First-principles data

| compound | case | theory | remark | isotropic ¹¹⁵In hyperfine coupling a [MHz] | axial ¹¹⁵In hyperfine coupling b (A∥ = a + 2b) [MHz] |
|---|---|---|---|---|---|
| bixbyite indium(III) oxide | In vacancy (V_{In}), charge 0, spin 1/2, on the In site with 6 O at a mean 2.19 Å, about C2 symmetry, nucleus: In with 5 O at 2.05 to 2.21 Å, 3.16 Å from the atom with the most spin, mean of 2 alike | PBEsol on HSE06 geometries | the isotropic part lacks core polarization | -8.10 | 0.31 |